Calculated properties

[harmonic transition-state theory on r2SCAN+rVV10//rev-vdW-DF2] loss of CH3CH(CH2)CH3 from cyclopentadienyl Al(CH3CH(CH2)CH3)2(Cp)* to give Al(CH3CH(CH2)CH3)(Cp)* and CH3CH(CH2)CH3* on the Al termination of NiAl(100) (remark: the same calculation in rev-vdW-DF2 missed its lab check on barriers; an adsorbate's ring lies on the surface, and has nearly left its metal): log10 k_b (s⁻¹ per site, unit coverages) at 300 °C = 2.8
[r²SCAN] O on the N site of a two-Si-coordinated N dangling bond near the Si2N2O/Si(001) interface, distance from interface 1 into the amorphous Si2N2O: 0.4 Å (remark: one site in one model; one charge is only metastable; the same calculation in HSE06 missed its lab check): (+2/0) charge transition level above the Si VBM = -0.61 eV, (+1/0) charge transition level above the Si VBM = -1.47 eV
[transition-state theory on r2SCAN+rVV10] low-k organosilicate glass (SiCOH) with a 1:3 CH3:Si ratio (Si30C10O55H30 supercell), reaction Si-CH3 + H2S → Si-SH + CH4 of one molecule with one Si-CH3 bond, one bond chosen as representative, 1.84 Å long, coordination 3 O + 1 C at the attacked Si and 3 H + 1 Si at the leaving C, angles to the bond at that C 107°, 113°, 114° (remark: not checked against measurements; the glass is a bond-switching model; no tunnelling or back reaction): pre-exponential factor including the ZPE term at 900 °C (log10 of the value in s⁻¹) = 10.9
[optB88-vdW//rev-vdW-DF2] Hf(NH)F2 + H → Hf(NH)F + HF reaction with all species adsorbed on Hf/N-terminated HfN(100) (remark: the same calculation in rev-vdW-DF2 missed its lab check; freeing the products takes more than this barrier; a lower minimum lies just before the saddle; a reactant or product has no intact minimum): activation energy E_a (reference: reactants adsorbed separately) = 2.85 eV
[transition-state theory on PBEsol] individual Cr atom on the (110) surface of Rh (remark: the same calculation in r2SCAN+rVV10 missed its lab check on barriers; the prefactor is assumed, and may be tenfold off): per-path rate constant for adatom exchange with a surface atom at 25 °C = 1400 s⁻¹, per-path rate constant for adatom exchange with a surface atom at 100 °C = 87000 s⁻¹, per-path rate constant for adatom exchange with a surface atom at 250 °C = 9.8e+06 s⁻¹, per-path rate constant for adatom exchange with a surface atom at 400 °C = 1.3e+08 s⁻¹
[r2SCAN on r2SCAN+rVV10 geometries] clean monoclinic HfO2(-111) slab, C atom (in C11H10Co2O5; bonded to O and Co, and to Hf of the surface) of the adsorbed product of the step CCTBA → CO* + C11H10Co2O5* (CCTBA dissociates at its Co-C bond), 0.76 nm⁻² coverage (remark: the product may have lower forms): ground-state partial charge on C from Bader analysis = 0.87 e
[transition-state theory on ωB97M-V//r2SCAN+rVV10] otherwise pristine GaAs(001)-(2×4)β2, reaction C2H5* + H* → C2H6(g) (recombinative desorption) at a threefold atom at the trench's edge and the dimer atom that it bears (Ga-C2H5 and As-H), 2.55 nm² simulation cell (remark: r2SCAN+rVV10 missed its lab check on barriers; a higher saddle may lie on the way; the surface rearranged as it relaxed): log10(k/s⁻¹) at 400 °C = -1.6, log10(k/s⁻¹) at 550 °C = 1.1, log10(k/s⁻¹) at 700 °C = 2.9
[HSE06-D3(BJ)//r2SCAN+rVV10] (100)-oriented Si0.5Ge0.5 with a 2×1 surface whose dimer atoms each carry one Cl, etch step H(g) → H (on the site's neighbour Si), with the surface's Si-Si parted (the first reaction of H• near the Ge-Si back bond of (*Ge)(*Si)(*SiCl)GeCl), near the site: one Si that starts bonded to Si at 2.35, Si at 2.37, Si at 2.38 and Ge at 2.41 Å, 1.22 nm² cell (remark: this method missed its lab check on barriers; another bond may react more easily; one random arrangement of the alloy; semilocal DFT tends to lower or remove radicals' barriers; the saddle may be that of another motion): E_a (from the adsorbed state) = 0.07 eV, barrier height relative to the separated reactants = 0.04 eV, reverse barrier = 1.00 eV, overall activation energy (maximum energy increase from any state to any subsequent state) = 0.07 eV
[LAK on r2SCAN geometries] amorphous In-Ga-Zn oxide (In:Ga:Zn = 2:3:1), In atom (bonded to 5 O; 2.82 Å from the defect) at interstitial H (charge -1; as a hydroxyl; nearest metals Zn at 2.4 Å, In at 2.5 Å, In at 2.5 Å, Ga at 2.7 Å and Ga at 2.7 Å) (remark: such values missed their lab check, which had only other elements; a learned potential made the glass; metals trap two of the electrons, and in HSE06 such forms are almost never as stable as charge +1): ¹¹⁵In nuclear quadrupole coupling constant (C_Q) = 166 MHz
[r2SCAN+rVV10] α-cristobalite SiO2(101) at a single-silanol coverage of 4.9 groups/nm², etch step (*CH2)(*O)2SiF + H(g) → (*CH2)(*O)SiHF + *O• (H• breaking the Si-O back bond, from the Si side; CH2 in place of one of the site's O neighbours), lateral cell size: 1.63 nm² (remark: the saddle may be that of another motion): change in the slab's outward dipole per simulation cell on going from the unreacted surface to the saddle point = 0.07 e Å
[PBE0-D3(BJ)//ωB97X-D3(BJ)] gaseous MoCl(NCMe)2⁻, singlet, anion of: bis(acetonitrile)chloromolybdenum: relative electronic energy of the triplet (singlet = 0) = 0.30 eV
[HSE06 (relaxed in HSE06)] an O vacancy in amorphous In-Ga-Zn oxide (In:Ga:Zn = 5:1:3), 168-atom sample no. 2 (remark: a learned potential made the glass; not checked against measurements; corrected for the glass's own relaxation): macroscopic migration barrier, highest saddle on the easiest long-range path minus deepest-site energy, q = +2 = 1.55 eV
[RPBE on r2SCAN geometries] tantalum nitride (Ta5N6) (P63/mcm), Cr_i (remark: not checked against measurements): solution energy of Cr relative to bulk Cr = 2.25 eV
[r²SCAN] interstitial O near the interface of SiO2 on Si3N4, 1.5 Å into the amorphous Si3N4 from interface 2, bonded to 3 Si at charge +2, bonded to 2 Si at charge -2, Fermi level at the VBM of amorphous Si3N4, against O2 molecules (remark: one site in one model; the defect moves or rebonds away from this site; its depth differs with its charge; not checked against measurements): defect formation energy E_f for q = -1 = 1.17 eV, defect formation energy E_f for q = -2 = 2.39 eV
[ωB97X-D3(BJ)] transition state of the gas-phase ligand exchange Ta((CH3)3CN)(N(CH3)2)3 + BCl3 → Ta((CH3)3CN)(N(CH3)2)2Cl + BCl2N(CH3)2, spin multiplicity 1, reaction step 2/2: modulus of the imaginary frequency ω‡ = 41 cm-1, Hirshfeld group charge Q of the atoms originating from the first reactant = 0.19 e
[binary-encounter-Bethe (BEB) theory on G0W0 levels//ωB97X-D3(BJ)] gaseous Ru(CO)3(PH3), name: tricarbonyl(phosphine)ruthenium (remark: not checked against measurements): electron-impact total ionization cross section (TICS) at 50 eV = 19.4 Å², electron-impact total ionization cross section (TICS) at 70 eV = 20.7 Å², electron-impact total ionization cross section (TICS) at 100 eV = 20.5 Å², electron-impact total ionization cross section (TICS) at 200 eV = 16.7 Å², electron-impact total ionization cross section (TICS) at 500 eV = 10.1 Å², electron-impact total ionization cross section (TICS) at 1000 eV = 6.17 Å²